We ran rev-vdW-DF2 on the band of the O-H stretch of hydrogen-bonded OH bonded to Si (one mode per cell) at the reacting site before the step Y-O-H* + HfCl4 → Y-O-HfCl3* + HCl (earlier: YCp3 binds at O-H and loses Cp as CpH, then H2O replaces the grafted group's Cp with OH, releasing CpH (twice)) on α-cristobalite SiO2(101) with 4.9 single silanols per nm² (1.6 nm² cell) (remark: one OH had gained or lost an atom beforehand, which the equation doesn't show) and found that its mean length of the stretching bonds is 0.982 Å.